Computed values

According to LDA on r2SCAN+rVV10 geometries, a free-standing rock-salt (Fm-3m) MgO(110) slab with 10 cation layers (without adsorbed species) (remark: not checked against measurements) has an E_surf (mean of both faces) of 2.55 J m⁻², an energy relative to the bulk rock salt (Fm-3m) phase of 394.6 meV per cation and a magnitude of the vacuum potential step across the slab of 0.00 eV.
At the r2SCAN on r2SCAN+rVV10 geometries level, an F atom (bonded to W; one of 4 alike) of gaseous tetrafluorooxotungsten (WOF4) (gas phase, single molecule) shows an initial-state Bader charge of F (no core hole) of -0.60 e and an atoms-in-molecules (AIM) charge on F with the core vacancy present and its charge counted of 0.07 e.
At the PBEsol ΔSCF on r2SCAN+rVV10 geometries level, a surface Mo atom (bonded to 2 O and 10 Mo, and to S of the adsorbate; 1.0 Å below the adsorbate-free surface's top heavy atom) beside intact adsorbed HexSH on Mo(110), with half a layer of O in threefold hollows (2×1) (coverage 0.89 per nm²) (remark: its lab check passed, but had no case like this; at best metastable, as a reacted form is lower) shows a Mo 3d5/2 binding energy (referenced to the Fermi level, calibrated to one measured line) of 228.32 eV and a ΔEB(Mo 3d5/2) relative to the substrate line of 0.43 eV.
At the RPBE level, V_Ni in B2 nickel monoaluminide (#221) (remark: not checked against measurements) shows a diagonal component of the isotropic elastic dipole tensor, P11 = P22 = P33 (positive for lattice expansion) of -3.3 eV.
According to HSE06, O-for-N substitution in the TiN(001)/a-Al2O3/TiN(001) stack (outermost electrode layer at interface 1, site coordinated by 1 Al + 5 Ti, 8.6×10¹³ cm⁻²) (remark: one site in one model) has a Bader effective charge of the O atom (negative = electrons gained) of -1.59 e.
At the ωB97X-D3(BJ) level, the ligand redistribution SnCl4(g) + Si2H6(g) → SnHCl3(g) + SiH3SiH2Cl(g) shows an interatomic distance R(Sn-H) of the newly created bond in the first product of 1.69 Å, a Mayer bond order (MBO) of the newly formed Sn–H bond in the first product of 0.91, a q_Hirshfeld(Sn) in product 1 of 0.55 e, an interatomic distance R(Si-Cl) of the newly created bond in the second product of 2.06 Å, a Mayer bond order (MBO) of the newly formed Si–Cl bond in the second product of 1.11 and a q_Hirshfeld(Si) at the reaction site in the second product of 0.25 e.
At the r2SCAN+rVV10 level, the reaction Pb* + 2 F* + CH4(g) → Pb vacancy + PbF(CH3)(g) + HF(g) at a top Pb atom (originally bonded to 7 F) on (111) face of β-PbF2 (1.35 nm² supercell) (remark: this method missed its lab check on which materials etch; the vacancy's form may be peculiar to r2SCAN+rVV10) shows an overall reaction energy per atom removed of 4.45 eV.
According to r2SCAN+rVV10, a single Cu adatom on Ru(0001) with Ir in a quarter of its top layer (remark: not checked against measurements; the added element's arrangement is assumed) has an activation energy for adatom hopping along the easiest direction of 0.165 eV.
According to PBEsol on r2SCAN+rVV10 geometries, a shorted capacitor of wurtzite GaN (0001) between WSi2(110) electrodes (8 cation planes thick, tetragonal WSi2 strained to fit the film, abrupt single-domain model) (remark: not checked against measurements; the electrode is strained by up to 6.1%; an electrode reconstructed; a band edge may be pinned at the Fermi level) has an out-of-plane electric field in the film (negative when opposite to the polarization) of 4.6 MV/cm.
At the r²SCAN level, a regular Si-Si bond near the SiO2/strained-Si0.75Ge0.25(001) interface (lattice-matched in plane to Si) (1.4 Å deep in Si0.75Ge0.25 from interface 1, site coordinated by 1 O and 3 Si) (remark: one site in one model; shallow levels aren't counted) shows an equilibrium defect charge state across the full band gap of Si0.75Ge0.25 of 0.00 e.
At the r2SCAN+rVV10 level, the reaction SnH4(g) → SnH3* + H* (dissociative adsorption) at neighbouring atoms of two dimers in one row (bare Ge and bare Ge) on clean silicon (001) surface with a 2×1 reconstruction (2.36 nm² supercell) (remark: not checked against measurements) shows an E_ads of the unreacted molecule (negative = bound) of -0.58 eV.
According to LAK on r2SCAN geometries, an O atom (bonded to 1 Ga and 2 Zn; to 1 In, 1 Ga and 2 Zn without the defect; 3.15 Å from the defect) at an O vacancy (charge +2; the missing O was bonded to 1 In, 1 Ga and 2 Zn; nearest metals Zn at 2.6 Å, Zn at 2.9 Å, Ga at 3.1 Å, In at 3.1 Å and In at 3.4 Å) in amorphous In-Ga-Zn oxide (In:Ga:Zn = 3:1:2) (remark: such values missed their lab check; a learned potential made the glass; includes a lasting rearrangement of the glass) has an oxygen-17 quadrupolar coupling C_Q of 4.36 MHz.
According to a mean-field microkinetic model on RPBE//rev-vdW-DF2 (worse than guessing on published processes), thermal ALD of Ni2Si on Ni-terminated δ-Ni2Si(100) (axes b < a < c) from NiCp2, then Si2Cl6, then H2 (doses: 10 Pa for 2 s then 100 Pa for 10 s then 100 Pa for 10 s, with 5 s purges) (remark: this model missed its lab check; the model has no sink for the precursor's carbon, so any that stays limits growth; no growth of Ni2Si; that may be false, as this functional puts deposition too far uphill) has a net number of Ni atoms deposited per unit area per cycle at 400 °C of 0.00 atoms/nm² and a net number of Si atoms deposited per unit area per cycle at 400 °C of 0.00 atoms/nm².
At the HSE06 on r2SCAN geometries level, an H atom (neighbours Zn at 1.70 Å (which has 3 O), In at 1.78 Å (4 O); nearest O at 2.50 and 2.57 Å) at interstitial H (charge -1; as H on metal; nearest metals Zn at 1.7 Å, In at 1.8 Å, Ga at 2.5 Å, Zn at 3.3 Å and Zn at 3.3 Å) in a-InGaZnO4 model prepared by cooling at 270 K/ps (remark: such values missed their lab check, which had only other elements; a learned potential made the glass; usually not the lowest form at this charge) shows a ²H quadrupole coupling constant C_Q of 0.083 MHz and an electric field gradient asymmetry parameter of 0.14.
According to LDA on r2SCAN+rVV10 geometries, a free-standing (111) film of 5 cation layers cut from polar orthorhombic (Pca21) ZrO2 (polar axis c, at -3% biaxial strain, bare, faces named by its polarization as cut) (remark: not checked against measurements; the film left that phase as it relaxed, and what it became depends on the search) has a slab excess energy over the equally strained bulk, divided by the combined area of both faces of 1.197 J m⁻², a ΔE vs. unstrained bulk m-phase (P21/c) of 389.1 meV per cation and a vacuum level (VL) offset of the +P face with respect to the −P face of 0.00 eV.
At the r2SCAN-D4//PBE0-D3(BJ) level, the gas-phase reaction Pt(PF3)4 → Pt(PF3)3 + PF3 (remark: not checked against measurements) shows a ΔH_298K of reaction of 128.2 kJ mol⁻¹.
According to r2SCAN on r2SCAN+rVV10 geometries, an N atom (bonded to 3 Si, and to Hf of the surface) of intact adsorbed trisilylamine on hydroxylated (-111) surface of monoclinic HfO2 with 2.3 terminal and 2.3 bridging OH groups per nm² (at a coverage of 0.76/nm²) has an initial-state Bader charge of N (no core hole) of -2.25 e, an atoms-in-molecules (AIM) charge on N with the core vacancy present and its charge counted of -1.72 e and a change in adsorbate Bader electron population from the ground state to the core-hole state (overestimates electron transfer) of 0.22.
At the RPBE level, the asymmetric 48.9° grain boundary (1 -4 0)/(-10 -2 7) (Σ51) in fcc Rh (remark: not checked against measurements) shows a GBE of 1.47 J m⁻².
At the r2SCAN + defect scattering theory level, off-center substitutional Si at the Ca site in orthorhombic calcium monosilicide (CaSi) (#63) (remark: not checked against measurements) shows a Δρ0,avg/c in the dilute limit of 56.9 μΩ cm per at.%, a Δρ0,a/c in the dilute limit of 43.4 μΩ cm per at.%, a dρ_0,b/dc (c → 0) of 101 μΩ cm per at.% and a residual resistivity increase per at.% of defects along [001], dilute limit of 26.7 μΩ cm per at.%.
According to r2SCAN with HSE06 band edges, Ti_Zr in zircon-type ZrSiO4 (remark: this method missed its lab check) has a highest stable defect charge state of 0.00 e.
At the r2SCAN + Boltzmann transport with a constant mean free path level, rhombohedral Al9 Sr5 (#166) (r2SCAN-optimized geometry) (remark: not checked against measurements) shows a Δρ⊥/ρ0 (orbital, averaged over three axes, Bλ = 100 T·nm) of 3.6 %, a Δρ⊥/ρ0 (orbital, averaged over three axes, Bλ = 1000 T·nm) of 100 %, an orbital LMR at B × MFP = 100 T nm (mean of three axes) of 2.0 % and an orbital LMR at B × MFP = 1000 T nm (mean of three axes) of 32 %.
According to r²SCAN, an O vacancy near the interface of SiO2 on Si3N4 (a-SiO2 side, 1.5 Å from interface 1, site with 2 Si nearest neighbors, Fermi level at the valence band maximum of a-Si3N4, O2 molecule reference) (remark: one site in one model; not converged with the cell's size; not checked against measurements) has a formation energy of the defect with charge q = +2 of 6.25 eV.
At the PBE0-D3(BJ)/SMD//B3LYP-D4 with 12 explicit outer waters level, aqueous complex formation ([Zn(H2O)6]^2+ + C3H2O4^2- = [Zn(C3H2O4)(H2O)4] + 2 H2O) (ligand, in any protonation state: malonate) (remark: the same calculation in ωB97M-V/SMD missed its lab check; the method's mean absolute error on like measurements is 2.2 log units) shows a lg K for complex formation at 25 °C of 6.7.
At the r2SCAN-D4//ωB97X-D3(BJ) level, O atom elimination from TeO2(OH)2 upon gas-phase electron capture to leave the TeO(OH)2⁻ anion (remark: not checked against measurements) shows a thermochemical threshold at 0 K of 1.00 eV.
At the ωB97M-V//r2SCAN+rVV10 level, SiHCl3 adsorbed on Ge(100)-(2×1), with one H on each dimer atom (coverage 0.78 per nm², intact) (remark: not checked against measurements) shows an adsorbate binding energy Eb (more negative = stronger binding) of -0.42 eV.
According to r2SCAN-D4//ωB97X-D3(BJ), F-atom loss on electron ionization of gaseous RuO3F (products: RuO3⁺ + F + 2 e⁻) (remark: not checked against measurements; the double hybrid and the other functionals disagree) has a thermochemical threshold at 0 K of 14.07 eV.
According to PBEsol on HSE06 geometries, Co_In in bixbyite indium(III) oxide (charge 0, spin 2, on the In site with 6 O at a mean 2.18 Å, about S6 symmetry, nucleus: In with 6 O at 2.13 to 2.24 Å, 3.81 Å from the atom with the most spin, mean of 6 alike) (remark: the sign means little, as η is near 1) has a ¹¹⁵In nuclear quadrupole coupling constant of 111 MHz.
At the rev-vdW-DF2 level, SiClF3* → SiF3* + Cl* on the Mo/Si-terminated (110) surface of tetragonal MoSi2 shows a Si-Cl separation at the saddle point for the dissociating bond of 2.15 Å, a ν_imag of the transition state (magnitude, slab frozen) of 107 cm-1, a net atomic Bader charges summed over the adsorbate in the transition state of -0.29 e and a ZPE difference between transition state and initial state of -0.03 eV.
According to HSE06, Zn_i in α-germanium telluride (#160) (μi = μi(pure element) for every species) (remark: a lower state may be missing; not checked against measurements) has an E_form (EF at midgap) of 1.41 eV, a favoured charge state with the Fermi energy at the middle of the band gap of 2 e, an E_f(q = +2, EF = E_VBM) of 0.68 eV and an E_f(q = 0, EF = E_VBM) of 1.57 eV.
According to rev-vdW-DF2, the H-transfer step from adsorbed CH3CH2OH to the Co(0001) surface, CH3CH2OH* → CH2CH2OH* + H* (remark: this method missed its lab check) has an activation barrier relative to the adsorbed reactant of 0.83 eV and a saddle-point energy with respect to the gaseous reactant of 0.19 eV.
At the r2SCAN+rVV10 with HSE06 band edges level, B_In in zinc-blende indium arsenide (dopant-favourable growth limit, (Δμ_B, Δμ_In) = (-0.24, -0.72) eV with respect to the elements) (remark: not checked against measurements) shows an E_f(q = 0, EF = E_VBM) of 1.65 eV and an E_form (EF at midgap) of 1.65 eV.
At the r²SCAN level, the N_O–Ga_Si pair in quartz (silica) (#154) (charge -1, C1 symmetry, atom: the defect's N, with 1 Si and 1 Ga as neighbours) shows a Si–N–Ga bond angle of 126 deg.